Simulation summary

B2GP-PLYP-D3(BJ)//ωB97X-D3(BJ) predicts that the gas-phase dissociative ionization e⁻ + SnF4(NMe3) → SnF4⁺ + NMe3 + 2 e⁻ (remark: not checked against measurements) has a thermochemical reaction threshold ΔE(0 K) of 15.78 eV.
ωB97M-V//ωB97X-D3(BJ) predicts that the gas-phase dissociative electron attachment e⁻ + Al(CH2tBu)Cl2 → AlCl2⁻ + CH2tBu (remark: not checked against measurements) has a thermochemical reaction threshold ΔE(0 K) of 1.12 eV.
ωB97M-V//ωB97X-D3(BJ) gives the gas-phase dissociative electron attachment e⁻ + SiMe3(nPr) → SiMe2(nPr)⁻ + CH3 (remark: not checked against measurements) a thermochemical reaction threshold ΔE(0 K) of 3.02 eV.
r2SCAN-D4//ωB97X-D3(BJ) gives the gas-phase DEA reaction IrHF + e⁻ → IrF⁻ + H (remark: not checked against measurements; a ground state's spin is unsure) a thermochemical reaction threshold ΔE(0 K) of 1.09 eV.
CCSD(T)//ωB97X-D3(BJ) predicts that dissociative ionization of gas-phase C2H3F by electron impact to give C2H3⁺ + F + 2e⁻ (parent molecule: fluoroethylene) has a thermochemical reaction threshold ΔE(0 K) of 13.90 eV.
r2SCAN-D4//ωB97X-D3(BJ) predicts that the gas-phase dissociative electron attachment e⁻ + Ir(MeCp)(chd) → Ir(chd)⁻ + MeCp (chd: 1,3-cyclohexadiene) (remark: not checked against measurements) has a thermochemical reaction threshold ΔE(0 K) of 4.45 eV.
r2SCAN-D4//ωB97X-D3(BJ) gives dissociative attachment of a free electron to an isolated HfF molecule producing Hf and F⁻ (remark: not checked against measurements; an atom's spin-orbit lowering may be too small) a thermochemical reaction threshold ΔE(0 K) of 3.61 eV.
ωB97M-V//ωB97X-D3(BJ) predicts that the gas-phase dissociative electron attachment e⁻ + HfCl3(OMe) → HfCl2(OMe) + Cl⁻ (remark: not checked against measurements) has a thermochemical reaction threshold ΔE(0 K) of 1.72 eV.